Simulation summary

Q: What does r2SCAN ΔSCF on r2SCAN+rVV10 geometries give for a C atom (in C2H6Ga; bonded to 3 H and Ga; C-Ga 1.97 Å) of the adsorbed product of the step O-H* + GaMe3 → O-GaMe2* + CH4 on (111) facet of In₂O₃ in the bixbyite structure, hydroxylated to 3.4 bridging OH per nm² (coverage 0.56 × 10¹⁴ cm⁻²) (remark: its lab check passed, but had no case like this; the product may have lower forms)?
A: The binding energy Eb of the carbon 1s level with respect to the vacuum level of the surface without adsorbates (calibrated to one measured line) is 288.24 eV.

Task: estimate the r2SCAN ΔSCF result for an O atom (neighbours Zn at 1.87 Å (which has 4 O), Zn at 1.88 Å (4 O), Zn at 1.93 Å (4 O); 2.94 Å from the defect) at an O vacancy (charge 0; the missing O was bonded to 2 In and 1 Zn; nearest metals In at 2.0 Å, In at 2.1 Å, Zn at 2.6 Å, Zn at 2.8 Å and Zn at 3.4 Å) in a-In-Zn-O (cation ratio In:Zn = 1:3) (remark: not checked against measurements; a learned potential made the glass; it may ionize in a larger cell).
Answer: O 1s core-level binding energy shift relative to the O average in the defect-free film -0.42 eV

Q: What does r²SCAN give for an O atom (bonded to 2 In and 2 Zn; 3.94 Å from the defect) at interstitial H (charge -1; as H on metal; nearest metals Zn at 1.7 Å, In at 2.0 Å, Zn at 2.7 Å, In at 2.8 Å and Zn at 2.9 Å) in a-In-Zn-O (cation ratio In:Zn = 1:2) (remark: not checked against measurements; a learned potential made the glass; usually not the lowest form at this charge; includes a lasting rearrangement of the glass; without the cell's charged background, about 0.2 eV higher per unit of positive charge; with the core hole its sign may differ)?
A: The O 1s binding energy shift in the initial-state approximation, relative to the O mean in the pristine film is -0.04 eV and the O 1s binding energy shift without final-state effects, relative to the same atom in the absence of the defect is -0.08 eV.

Q: What does r2SCAN + T-matrix and Boltzmann transport give for N on Te's site in ZnTe [F-43m] (charge -1, no free-carrier scattering, 1e20 defects/cm³) (remark: this method missed its lab check on dopants that give free carriers; the defect's scattering is probably a little low)?
A: The κL (300 K, defect IFC perturbation only) is 13.3 W m-1 K-1.

Q: What does r2SCAN on r2SCAN+rVV10 geometries give for an unsupported 8-cation-layer (101) slab cleaved from ferroelectric o-HfO₂ (Pca21) (c as polar axis, F⁻ bound to the positive polar surface and F on O sites of the negative one, areal density 1 per 36 Å² each) (remark: not checked against measurements; the bare film is only metastable)?
A: The ΔE per added surface charge pair vs. the bare slab (HF consumed, H₂O released, ΔE < 0 is favorable) is -4.396 eV.

Q: What does r2SCAN + T-matrix and Boltzmann transport give for a substitutional chromium dopant in cubic diamond (C) (defect charge +1, spin moment 1 μB, 1×10²⁰ defects per cm³, phonon-electron scattering not included) (remark: this method missed its lab check on dopants that give free carriers; leaves out scattering by the defect's spin or reorientation; rough, as its electronic state depends on the k-points; sensitive to a small gap between the defect's levels)?
A: The mean phonon-defect scattering rate τ⁻¹ at 4 THz from the mass perturbation VM alone is 0.58 ns⁻¹, the mean phonon-defect scattering rate τ⁻¹ at 6 THz from the mass perturbation VM alone is 4.2 ns⁻¹, the mean phonon-defect scattering rate τ⁻¹ at 8 THz from the mass perturbation VM alone is 24 ns⁻¹, the mean phonon-defect scattering rate τ⁻¹ at 12 THz from the mass perturbation VM alone is 360 ns⁻¹, the mean phonon-defect scattering rate τ⁻¹ at 16 THz from the mass perturbation VM alone is 97 ns⁻¹ and the mean phonon-defect scattering rate τ⁻¹ at 24 THz from the mass perturbation VM alone is 74 ns⁻¹.

Q: What does HSE06 on r2SCAN geometries give for a Zn atom (bonded to 5 O; to 6 O without the defect; 3.83 Å from the defect) at an O vacancy (charge 0; the missing O was bonded to 2 Ga and 2 Zn; nearest metals Zn at 2.1 Å, Ga at 2.2 Å, Ga at 2.2 Å, Zn at 2.3 Å and Ga at 3.5 Å) in amorphous Ga-Zn oxide (Ga:Zn = 2:1) (remark: such values missed their lab check; a learned potential made the glass)?
A: The QCC C_Q for Zn-67 is 19.8 MHz.

Q: What does ωB97M-V/SMD//B3LYP-D4 give for aqueous-phase scission of the molybdenum–oxygen bond in MoO₂(OH)-OMoO₂OH (a molecular model for MoO₃) by H₃PO₄ (no further explicit waters, etchant at 1 mol/L, a path on which the metal first binds the new group) (remark: this method missed its lab check; includes the metal's uptake of water; the metal may hold too few waters; forms with a further bridge, which can be much lower, were left out)?
A: The reactant complex (RC) electronic energy relative to infinitely separated reactants is -55.2 kJ mol⁻¹, the Eel(TS1, Mo-O formation) − Eel(separated reactants) is -50.9 kJ mol⁻¹, the Eel(INT1, bond intact, new non-water group on the metal) − Eel(separated reactants) is -73.3 kJ mol⁻¹, the ΔE(TS2, H transfer) relative to separated reactants is -21.0 kJ mol⁻¹, the IM2 electronic energy vs. isolated reactants (non-water ligand added to metal, target bond unbroken) is -37.1 kJ mol⁻¹ and the ΔEel of the Mo–O bond-breaking transition state TS3 vs. separated reactants is -29.6 kJ mol⁻¹.

Task: estimate the PBEsol on HSE06 geometries result for a gallium–copper defect pair (Ga_{Al}–Cuᵢ) in α-Al₂O₃ (charge +2, spin 1/2, about C1 symmetry, nucleus: Al with 6 O at 1.81 to 2.00 Å and 1 Cu at 2.24 Å, 2.24 Å from the atom with the most spin) (remark: the isotropic part lacks core polarization).
Answer: ²⁷Al isotropic hyperfine coupling constant -5.75 MHz and ²⁷Al anisotropic hyperfine constant b (A∥ = a + 2b) 0.76 MHz

Q: What does r2SCAN + dilute-defect thermodynamics give for MoSi2 [I4/mmm] (0.2 at.% excess Si) (remark: this method missed its lab check on diffusion in compounds; a lower path may exist; may not be converged with the cell's size)?
A: The total effective activation energy Q for diffusion perpendicular to the c axis by the Si antisite/vacancy defect pair at 300 °C, sum of formation and migration terms is 4.44 eV and the Ea,eff(Mo_i, basal, 300 °C), formation + migration is 12.52 eV.

Task: estimate the ωB97M-V/SMD//B3LYP-D4 result for the aqueous oxidation of the Ge-Ge bond of Ge(GeH3)3-GeH3 (a cluster model of germanium) by H2SO5 (3 further explicit waters, etchant at 1 mol/L, its parts already together, one-step oxidation) (remark: this method missed its lab check; probably too high, as this functional overestimates saddles with a long O-O bond; ωB97M-V's barriers for Ge and SiGe are far above those from measured etch rates).
Answer: electronic part (gas phase) of the Gibbs activation barrier at 25 °C 35.9 kJ mol⁻¹, implicit-solvent correction to the activation free energy at 25 °C 58.2 kJ mol⁻¹, zero-point energy contribution to the Gibbs free energy of activation at 25 °C -6.2 kJ mol⁻¹, thermal enthalpy correction to ΔG‡ (excluding ZPE) at 25 °C 3.9 kJ mol⁻¹ and ΔG‡ − ΔH‡ at 25 °C (entropic term, −TΔS‡) 50.7 kJ mol⁻¹

Task: estimate the RPBE//r2SCAN+rVV10 result for the reaction Hf(NH2)* + 3 F* → Hf vacancy + HfF3(NH2)(g) at a top Hf atom (originally bonded to 6 F; already out on the surface, 6.3 Å from its lattice site) on fluorinated (1̄11)-oriented slab of monoclinic HfO₂ with 18.3 × 10¹⁴ fluorine atoms per cm² (reconstructed surface, 1.31 nm² cell) (remark: not checked against measurements; the surface has many rebuilt forms, and lower ones may exist; the surface is metastable, as it has a lower form).
Answer: energy to desorb the etch product 1.08 eV

Task: estimate the rev-vdW-DF2 result for the band of the Hf-O stretch of O bonded to Hf and three Zr (mixed with the Zr-O stretch of O bonded to Hf and three Zr; Hf-O stretch of OH bonded to Hf and two Zr; one mode per cell) at the reacting site after the step O-HfCl3* + H2O → O-HfCl2(OH)* + HCl (earlier: HfCl4 binds at O-H and loses Cl as HCl) on hydroxylated monoclinic ZrO2(-111), with 4.5 bridging OH per nm² (1.3 nm² cell) (remark: not checked against measurements; the product may have lower forms; less sure, as it couples to atoms that were held).
Answer: infrared band strength per cell for out-of-plane polarisation 4.5 km/mol

Task: estimate the r2SCAN on HSE06 geometries result for Li on Mg's site next to a vacancy of O in MgO [Fm-3m] (charge 0, spin 1/2, about C4v symmetry, nucleus: Mg with 5 O at 2.03 to 2.09 Å, with the most spin).
Answer: ²⁵Mg quadrupolar coupling constant CQ 4.74 MHz and spin density integrated over the atom's Voronoi cell 0.151 electrons

Task: estimate the optB88-vdW//rev-vdW-DF2 result for SiCl₂F(ads) → SiClF(ads) + Cl(ads) on Ti₅Si₃(0001) with mixed Si/Ti termination (remark: the same calculation in rev-vdW-DF2 missed its lab check; the program warned about an electronic state).
Answer: forward activation barrier from the adsorbed reactant 0.81 eV

Task: estimate the r²SCAN result for C on Si's site next to F on C's site in 4H-SiC [P63mc] (on the hexagonal site of Si and the quasi-cubic site of C, net spin 1 μB at charge 0 and 0 μB at charge -1) (remark: this method missed its lab check).
Answer: ε(0/−1) − Ev 2.52 eV and Ec − ε(0/−1) 0.09 eV

Task: estimate the HSE06 ΔSCF result for a Si atom (bonded to 1 O at 1.63 Å, 2 N at 1.71 to 1.72 Å and 1 Si at 2.42 Å; 1.4 Å from the defect's centre; 1.0 Å into the amorphous Si4O5N2 from the interface) at an N vacancy (charge 0; spin moment 1 μB; 0.4 Å into the amorphous Si4O5N2 from the interface) in a stack of Si4O5N2 on Si(001) (remark: atoms' shifts narrowly missed their lab check; one small model of the interface; the mean of any spin-split line; the frozen core made Si's shifts 12% too large in test molecules).
Answer: Si 2p BE shift vs. the same atom without the defect -0.25 eV

Task: estimate the HSE result for vanadium on In's site in free-standing monolayer InSe (remark: such values missed their lab check).
Answer: ε(0/−1) − Ev 1.87 eV, Ec − ε(0/−1) 0.40 eV and absolute (0/-1) transition level (vacuum level = 0) -4.57 eV

Task: estimate the rev-vdW-DF2 result for the band of the O-H stretch of OH bonded to Si (one mode per cell) at the reacting site before the step O-Ru(C5H5)(CO)2* + H2O → O-Ru(OH)(CO)2* + CpH (earlier: RuCpEt(CO)2 binds at O-H and loses Et as C2H6) on (101)-oriented alpha-cristobalite SiO₂ with 4.9 Q3 Si-OH surface sites per nm² (in-plane cell area of 1.6 nm²) (remark: such values missed their lab check in r2SCAN+rVV10).
Answer: ω_harm 3647 cm⁻¹

Task: estimate the HSE result for La on Ca's site next to Na on Ca's site in CaF2 [Fm-3m] (in its lowest form at each charge) (remark: the supercell may bias an open shell's anisotropy; not checked against measurements).
Answer: Fermi level above EV at which the stable charge state changes between 0 and -1, for a hydrostatic volume change of -1.5% 9.112 eV, Fermi level above EV at which the stable charge state changes between 0 and -1, for a hydrostatic volume change of +1.5% 9.029 eV, ε(0/-1) − E_VBM at -2% (001) biaxial strain, lowest-energy orientation 9.065 eV, ε(0/-1) − E_VBM at +2% (001) biaxial strain, lowest-energy orientation 8.835 eV, CTL (0/-1) from the valence band edge at -1% strain, [110] uniaxial loading, most favourable orientation 9.070 eV and CTL (0/-1) from the valence band edge at +1% strain, [110] uniaxial loading, most favourable orientation 9.035 eV

Q: What does r2SCAN+rVV10//rev-vdW-DF2 give for the reaction Si3H8* → SiH3SiH2* + SiH3* on Si-terminated NiSi2(111) precovered with 5.2 CH2CHCH2 per nm² (1.15 nm² cell) (remark: the same calculation in rev-vdW-DF2 missed its lab check on clean surfaces' barriers; the surface itself rearranges; the layer rearranges into a higher form than its reference, and a lower one may exist; the layer has a lower arrangement that the search missed; the search may have missed a lower arrangement of the layer; no saddle, and the path may rise further)?
A: The peak energy of the proposed pathway relative to the adsorbed products at infinite separation is 2.90 eV.

Task: estimate the harmonic transition-state theory on optB88-vdW//rev-vdW-DF2 result for the reaction CH3CH2CHC* → CH3CHCHC* + H* on Si/Ti-terminated C54-TiSi2(131) (axes a < b < c) (remark: the same calculation in rev-vdW-DF2 missed its lab check on barriers).
Answer: log10 k_fwd (s⁻¹) at 200 °C 10.2, log10 k_fwd (s⁻¹) at 300 °C 10.7, log10 k_fwd (s⁻¹) at 400 °C 11.1 and common logarithm of the rate constant of the back reaction in s⁻¹ per site, at 300 °C and unit coverages 10.2

Q: What does PBE0-D3(BJ)//ωB97X-D3(BJ) give for the gas-phase dissociative ionization e⁻ + Ti(CH2tBu)Cl3 → TiCl3 + CH2tBu⁺ (rearranged) + 2 e⁻ (remark: not checked against measurements)?
A: The 0 K thermochemical limit for the reaction is 8.50 eV.

Task: estimate the r2SCAN on PBEsol geometries result for amorphous solid Ru₆₀Al₁₅N₂₅ (rapidly cooled from the liquid state) (remark: its elements have begun to separate, so it may depend on the cell's size; a learned potential made the glass).
Answer: D(EF) 0.66 states/(eV atom)

Task: estimate the TASK result for substitutional Hf on the Si site near the interface of orthorhombic Hf₀.₅Zr₀.₅O₂(100) on amorphous SiO₂ (d = 2.1 Å from interface 2 into a-SiO₂, local coordination 4 × O) (remark: one site in one model; includes a wider rearrangement of the stack; involves a charge at which the stack's own anions bond to each other; not converged with the cell's size; its depth differs with its charge; the same calculation in HSE06 missed its lab check).
Answer: Et − EV (+4/+2, o-Hf₀.₅Zr₀.₅O₂) 1.02 eV and Et − EV (+2/0, o-Hf₀.₅Zr₀.₅O₂) 1.15 eV

Q: What does HSE give for a regular Hf atom (as a self-trapping site) near the interface of HfO2/SiO2 on Si0.75Ge0.25(001) strained to Si (0.7 Å into the amorphous SiO2 from interface 2, the first interface of SiO2 with HfO2, at a site bonded to 5 O) (remark: one site in one model)?
A: The net spin moment of the cell at charge 0 is 0.00 μ_B.

Q: What does PBEsol + a Boltzmann size-effect model give for TaIr [Pmma, #51] ((110) surface orientation, in-plane transport direction orthogonal to [001], no grain boundaries, purely diffuse surface scattering) (remark: not checked against measurements; its bulk resistivity comes from a calculation that missed its lab check; the lattice has imaginary phonons at 295 K in one or more functionals)?
A: The ρ(295 K) of a square wire, w = h = 5 nm is 65.6 uOhm cm, the ρ(295 K) of a square wire, w = h = 10 nm is 54.8 uOhm cm and the ρ(295 K) of a square wire, w = h = 20 nm is 49.3 uOhm cm.

Task: estimate the harmonic transition-state theory on RPBE//rev-vdW-DF2 result for the reaction RuCp2* + O* → Ru(cyclo[CCHCHCHCH])(Cp)* + OH* on Ru(10-15) precovered with 8.9 O per nm² (1.69 nm² cell) (remark: the layer rearranges into a higher form than its reference, and a lower one may exist; an adsorbate's ring lies on the surface, and has nearly left its metal; the layer rearranges into a lower form than its reference; the layer has a lower arrangement that the search missed; the barrier may be far too high, as the path may not begin at the reactant's lowest pose; the search may have missed a lower arrangement of the layer; may be too fast, as any rise to the separated fragments isn't counted).
Answer: common logarithm of the rate constant of the forward reaction in s⁻¹ per site, at 200 °C and unit coverages 2.2, common logarithm of the rate constant of the forward reaction in s⁻¹ per site, at 300 °C and unit coverages 4.0 and common logarithm of the rate constant of the forward reaction in s⁻¹ per site, at 400 °C and unit coverages 5.3

Task: estimate the HSE06 on r2SCAN+rVV10 geometries result for Be-Ge co-doped h-BN-like GaN (25% Be, 25% Ge of cation sites), constrained to be planar (zero stress, one Ga₂₄Be₁₂Ge₁₂N₄₈ special quasirandom structure (SQS)) (remark: this method missed its lab check).
Answer: calculated VBM–CBM gap (counting any defect levels) 1.91 eV

Task: estimate the PBEsol on HSE06 geometries result for an aluminum–silicon defect pair (Al_{Y}–Si_{Y}) in bixbyite Y₂O₃ (charge 0, spin 1/2, on the Y site with 6 O at a mean 2.28 Å and the Y site with 6 O at a mean 2.28 Å, about C1 symmetry, nucleus: Al with 5 O at 1.84 to 2.08 Å, part of the defect, 5.55 Å from the atom with the most spin) (remark: this charge is never the stable one; the isotropic part lacks core polarization).
Answer: ²⁷Al isotropic hyperfine coupling constant 9.11 MHz and ²⁷Al anisotropic hyperfine constant b (A∥ = a + 2b) 0.06 MHz

Task: estimate the RPBE on rescaled r2SCAN geometries result for a self-supporting film (orientation (101̄0), thickness 1.62 nm) of NbSi₂ [P6₂22, #180] (23 atomic planes thick, silicon outermost on each side, initially 0.66 Å from the silicon plane beneath).
Answer: electronic density of states at the Fermi energy, N(EF) 0.540 states/(eV atom)

Task: estimate the r²SCAN result for the zirconium vacancy in zircon (ZrSiO₄) (μ_tot(q = -1) = 1 μB, μ_tot(q = -2) = 0 μB) (remark: one charge is never the lowest (negative U); from an extrapolated curve; such barriers missed their lab check, and real ones can be far lower).
Answer: electron capture barrier Eb (classical, CCD, initial charge state q = -1) 2.12 eV, ΔEb for hole capture, q = -2 (classical, from potential energy curves along the configuration coordinate) 0.01 eV and Eb (Marcus), hole capture, q = -2 0.00 eV